Simulation summary

Compound	Symmetry	Case	Functional	Remark	Result
VW2Si6	C222	neutral C interstitial, 36-atom cell, from the pure elements	HSE06	doubtful: it includes the strain energy of another functional's geometry	formation energy 4.43 eV
Sc2FeSi2	C2/m	Pb substituting for Si (3-fold site), 1 in 12	r2SCAN+SOC	-	density of states within about 0.4 eV of the Fermi level 0.618 states/eV per atom
LaAgF₄	#123	-	HISS	-	computed band gap 5.85 eV
silicon diphosphide	-	sheet	HSE06	-	computed widest gap near the Fermi level 2.326 eV; computed gap between filled and empty levels 2.326 eV
(10-10)-oriented NaLuO₂ surface	#166	4.8 Å thick film	MACE-MPA-0 (machine-learned potential)	-	surface energy 1.68 J/m2
La6AgGa	I4/mmm	-	PBEsol	-	lowest optical phonon at the zone centre (negative if imaginary) 44.39 cm⁻¹
Sr₂Rh₄ZnSn₃	#115	Al(Sn) center (5-fold site), Al doping level: 8.33%	PBEsol	-	density of states within about 0.4 eV of the Fermi level 0.459 states/eV per atom
MnNiSeS₃	#8	-	rev-vdW-DF2	-	density 4.742 g/cm³; mean distance to the nearest neighbour 2.301 Å; lattice constant a 11.55 Å; lattice constant b 3.379 Å; lattice constant c 5.906 Å; β of the conventional cell 118.7 °
Ir5RhAl6	Cmmm	-	r2SCAN	-	volume 13.4 Å³/atom
Cd₆Zn₂S₂AsSe₅	#156	large pair separation	WC	doubtful	net spin moment of the cell 0.002 μB; largest spin moment on one atom 0.004 μB
Tl₂Sn₂S₃	#15	Ge(Sn) center, on 1 of 8 sublattice sites	r2SCAN	-	lattice constant a 14.46 Å; lattice constant b 8.105 Å; lattice constant c 7.090 Å; mean distance from the doped site to its 4 nearest neighbours 2.659 Å; change in volume per atom -0.735 %
(001)-oriented BaSr₂Pd surface	#63	10.4 Å thick film	r2SCAN+SOC	-	surface energy 0.36 J/m2
FeZn₃	#139	-	PBEsol	-	lattice constant a 3.642 Å; lattice constant c 15.09 Å; density 8.364 g/cm³; mean distance to the nearest neighbour 2.563 Å; mean distance from Fe to its 12 nearest neighbours 2.608 Å
LaAl	#63	-	r2SCAN+SOC	-	density of states within about 0.4 eV of the Fermi level 0.602 states/eV per atom
Ca6SeTe5	C2/m	-	PBEsol	doubtful	electron effective mass 0.34 m_e
(101)-oriented Ag₂TeI₄ surface	#87	11.0 Å thick film	r2SCAN+rVV10	doubtful: it includes the strain energy of another functional's geometry	surface energy 0.16 J/m2